Simulation summary

| compound | symmetry | theory | remark | Pugh's ratio B/G | P-wave velocity VP [km/s] | sound velocity vT (shear mode) [km/s] | Debye-averaged speed of sound [km/s] | Debye temperature θD [K] | minimum phonon thermal conductivity [W m-1 K-1] |
|---|---|---|---|---|---|---|---|---|---|
| Bi1 Pd1 Ti6 | Pm-3 | DFT-r2SCAN | metallic, and in good metals electrons carry most of the heat | 1.84 | 5.29 | 2.97 | 3.31 | 381 | 0.94 |
| Pt1 Rh1 Se4 | P2/m | r2SCAN+rVV10 | metallic, and in good metals electrons carry most of the heat | 1.99 | 3.65 | 2.00 | 2.23 | 245 | 0.58 |
| Cu3 Nb1 S2 Se2 | Cmm2 | DFT-r2SCAN | - | 1.55 | 3.97 | 2.34 | 2.59 | 277 | 0.62 |
| NH4VO2(SO4)·3H2O | P21 | r2SCAN+rVV10 | - | 1.70 | 5.50 | 3.16 | 3.51 | 511 | 1.6 |
| Rh7 Zr1 | Fm-3m | DFT-r2SCAN | metallic, and in good metals electrons carry most of the heat | 1.85 | 6.10 | 3.42 | 3.80 | 465 | 1.2 |
| Ag6 Ba12 Sn1 | Im-3 | DFT-r2SCAN | metallic, and in good metals electrons carry most of the heat | 1.87 | 2.34 | 1.31 | 1.46 | 125 | 0.23 |
| Ag2 Ca3 Ga4 | C2/m | DFT-r2SCAN | metallic, and in good metals electrons carry most of the heat | 1.56 | 4.38 | 2.58 | 2.85 | 305 | 0.68 |
| Mn1 O6 Sc2 Ti1 | P21/c | r2SCAN+U | - | 1.63 | 7.15 | 4.15 | 4.61 | 620 | 1.8 |
| Hf3 Mn1 Zr2 | Cmmm | DFT-r2SCAN | metallic, and in good metals electrons carry most of the heat | 2.04 | 4.27 | 2.33 | 2.60 | 282 | 0.66 |
| La2Co4Ge3Sb | P4mm | DFT-r2SCAN | metallic, and in good metals electrons carry most of the heat | 1.62 | 4.86 | 2.83 | 3.14 | 355 | 0.85 |
| Ag2HfTeO6 | Fm-3m | DFT-r2SCAN | - | 2.02 | 6.24 | 3.41 | 3.80 | 488 | 1.4 |
| Sn5 Te6 | C2/m | r2SCAN+rVV10 | metallic, and in good metals electrons carry most of the heat | 2.24 | 3.10 | 1.64 | 1.83 | 172 | 0.35 |